DFT results

Calculations on carbon dioxide (space group Pbcn) (at 1 GPa) with r2SCAN+D3(BJ) yield a CBM effective mass of 0.72 m₀.
With PBEsol+D3(BJ), we obtain for rock-salt zinc oxide (space group Fm-3m) ([111] axis strained by -1.5%, remaining dimensions unchanged) a CBM effective mass of 0.20 m₀. Experiment gives unstrained ZnO (wurtzite, P63mc) an electron mass of 0.24 m_e.
With r2SCAN meta-GGA, we obtain for anti-La2O3-type magnesium nitride (+3% biaxial strain parallel to (11-20), zero out-of-plane strain) a CBM effective mass of 0.18 m₀.
Calculations on C6Cl4S4 (space group P2_1/c) (under uniaxial strain of -1.2% in the [001] direction) with vdW-DF-cx yield a CBM effective mass of 1.68 m₀.
Calculations on CaSn2Te3 (space group P-3m1) (ε_biax = +2% in the (0001) plane) with HSE06 hybrid DFT yield a CBM effective mass of 0.18 m₀.
With DFT (PBEsol), we obtain for ordered K0.4Na0.6Br (space group C2/m) a CBM effective mass of 0.35 m₀.
With HSE06 hybrid DFT, we obtain for CsGaTe2 (space group Ama2) (sheared by +0.75% between the [100] and [001] axes) a CBM effective mass of 0.74 m₀.
With DFT (PBEsol), we obtain for Cs2Ag2HfS4 (space group C222) (same cell size and shape as Cs2Na2HfS4) a CBM effective mass of 0.36 m₀.
With r2SCAN meta-GGA, we obtain for Pb5MgSe3Te3 (space group P3m1) a CBM effective mass of 0.22 m₀.
Calculations on ordered BaIn1.5Ga0.5O4 (space group P3) with PBEsol+D3 yield a CBM effective mass of 0.29 m₀.
Calculations on ordered Si0.125Ge0.875 (space group P-4m2) (at 4.5 GPa) with r2SCAN meta-GGA yield a CBM effective mass of 0.26 m₀.
With TASK, we obtain for urea phase IV (CH4N2O) (at 1 GPa) (remark: doubtful) a CBM effective mass of 4.07 m₀.